First-principles data

Crystal  Space group  System  Functional  Remark  Result
Sc₂BiSbTe₆  P1  Cd(Sc) (site 2 of 2), 1 out of 6  HSE06+D3(BJ)  doubtful: it includes the strain energy of another functional's geometry  substitution energy 3.4 eV
CaMg₅P₄  P-3m1  -  HSE06  -  cell length a 4.186 Å; c lattice constant 13.46 Å; density 2.320 g/cm³; average nearest-neighbor distance 2.616 Å; closest atom–atom distance 2.538 Å
La₃Al₄Ge₂  C2/m  Zn(Ge), 1 out of 6  r2SCAN+SOC  -  density of states N(E) averaged over approximately EF ± 0.4 eV 0.420 states/eV per atom
TiNb3Co4Si4  Pm  -  MACE-MPA-0 (machine-learned potential)  -  cell volume per atom 15 Å³/atom
IrCo₃Si₂  Pmc2₁  -  HSE06  -  net magnetization 0.5 μB per atom
Mo₃S₂Se₃Te  Cm  -  HSE06+D3(BJ)  doubtful: it includes the strain energy of another functional's geometry  formation enthalpy -0.8 eV atom⁻¹
HfZr₂AuN  P4/mmm  -  MS-PBEl  -  cell volume per atom 17 Å³/atom
Rb4NiO4  C2/m  (010) surface, 6.3 Å film  HSE06  -  net magnetization 0.2 μB per atom
SnPt₃S₂Se₆  Pm  nanosheet, number of layers: 1  rVV10  -  calculated bandgap 0.9 eV
Ti₄Si₂CN  P-3m1  Al(Si), 1 out of 8  HSE06  doubtful: it includes the strain energy of another functional's geometry  substitution energy 0.1 eV
Mg3YCu3  -  (0001) film, about 9 Å thick (on the ordered crystal's own axes), with Cd for the outermost Mg  HSE06  -  density of states N(E) averaged over approximately EF ± 0.2 eV 0.444 states/eV per atom
rubidium tin trichloride (RbSnCl₃)  Amm2  (010) surface, 7.6 Å thick film  PBEsol  doubtful: the cells may differ in a second way, such as a distortion that only some of them made, so their differences needn't come from the stated change  ionization potential 5.7 eV
InGaSSe  Pmn2₁  -  PBEsol  -  bulk modulus K 36 GPa
AgHgSI  P212121  (010) surface, 7.6 Å film  HSE06  -  calculated minimum direct band gap 2.859 eV
(10-10)-oriented AlGeO₃ surface  P-31m  16.8 Å thick film  r2SCAN  -  surface energy σ 1.5 J/m^2
Li₄SnSiS₆  P1  -  SevenNet-0 (machine-learned potential)  -  cell volume per atom 21 Å³/atom